- ordered WNbS2Te0.5Se1.5 [Pm]: r2SCAN+rVV10 density of states within about 0.4 eV of the Fermi level 0.357 states/eV per atom, highest zone-centre vibration of the computed cell 410.6 cm⁻¹
- Fr2AgBiBr5Cl [I4mm]: DFT (PBEsol) energy of formation -1.3 eV per atom
- TaTiB4 [P6/mmm]: PET-MAD-S 1.6 (machine-learned potential) volume 9 Å³ per atom
- InVO4 [Cmcm], +0.75% shear strain between [010] and [001]: GW (G0W0 from r2SCAN) calculated band gap 5.4 eV
- AgY2AsTe2 [I-4m2], on the lattice of AgIn2AsTe2: r2SCAN meta-GGA mean distance to the nearest neighbour 2.703 Å, mean distance from the Y site to its 4 nearest neighbours 2.786 Å
- LaIr5Al2 [I4/mmm]: HSE06 hybrid DFT energy of formation -0.7 eV per atom
- MoPd4 [R-3m], +0.75% biaxial strain in the (0001) plane: HSE06 hybrid DFT density of states within about 0.2 eV of the Fermi level 0.816 states/eV per atom, energy relative to the unstrained cell 2.203 meV/atom, mean in-plane stress, positive in tension 2.861 GPa
- In2SrCl2Br2 [C2/m]: M08-HX calculated band gap 5.1 eV